First-principles data

We ran r2SCAN on La2TeO6 [P321] and found that its 5d-projected electron count per La site in the occupied bands is 1.1, its occupied La 5d band center relative to the valence band maximum is -2.32 eV, its 4f-projected electron count per La site in the occupied bands is 0.2, its occupied La 4f band center relative to the valence band maximum is -1.37 eV, its 5s-projected electron count per Te site in the occupied bands is 0.7 and its occupied Te 5s band center relative to the valence band maximum is -8.64 eV.

We ran r2SCAN+rVV10 on Rb3K3HgBr8 [R-3m] and found that its 4p-projected electron count per Br site in the occupied bands is 5.7 and its occupied Br 4p band center relative to the valence band maximum is -0.92 eV.